Computed values

Calculations on Cu6MnCm4S10 [P-1] with DFT-r2SCAN yield a heat of formation of -1.3 eV per atom.
Calculations on SnZn<sub>2</sub>Sr<sub>6</sub> [Immm, #71] with DFT-r2SCAN yield a heat of formation of -0.3 eV per atom.
Calculations on marcasite-type RuP2 [Pnnm] with DFT-r2SCAN yield a heat of formation of -0.7 eV per atom.
With DFT-r2SCAN, we obtain for SmVO4 [I41/a] a heat of formation of -3.3 eV per atom.
Calculations on Cu<sub>3</sub>K<sub>4</sub>Cl<sub>10</sub> [I4/mmm, #139] with DFT-r2SCAN yield a heat of formation of -1.4 eV per atom.
Calculations on RbHoSe<sub>2</sub>O<sub>8</sub> [P-3, #147] with DFT-r2SCAN yield a heat of formation of -1.7 eV per atom.
With DFT-r2SCAN, we obtain for Am2AuP2O [C2/m, no. 12] a heat of formation of -1.6 eV per atom.
With r²SCAN+rVV10, we obtain for C10H10CuN6O6 [P-1] a heat of formation of -0.1 eV per atom.
Calculations on CuTl<sub>2</sub>LiCl<sub>4</sub> [Fddd, #70] with r²SCAN+rVV10 yield a heat of formation of -1.3 eV per atom.
With r²SCAN+rVV10, we obtain for BiSnGa<sub>2</sub> [P2<sub>1</sub>/m, #11] a heat of formation of 0.1 eV per atom.
With r²SCAN+rVV10, we obtain for C<sub>3</sub>H<sub>7</sub>N<sub>3</sub>O<sub>3</sub>S [P2<sub>1</sub>/c, #14] a heat of formation of -0.5 eV per atom.
Calculations on VNbC [P3m1, #156] with DFT-r2SCAN yield a heat of formation of -0.5 eV per atom.